DFT results

r²SCAN+rVV10 gives C6H6AgN3O5 (space group P-1) a ⟨V_Bader⟩(Ag) of 19.1 Å^3, a ⟨V_Bader⟩(C) of 8.1 Å^3, a ⟨V_Bader⟩(O) of 14.6 Å^3, a ⟨V_Bader⟩(N) of 11.4 Å^3 and a ⟨V_Bader⟩(H) of 3.8 Å^3.
r2SCAN predicts that La2ONBr (space group C2/m) has a ⟨V_Bader⟩(La) of 21.9 Å^3, a ⟨V_Bader⟩(O) of 16.1 Å^3, a ⟨V_Bader⟩(N) of 17.5 Å^3 and a ⟨V_Bader⟩(Br) of 37.9 Å^3.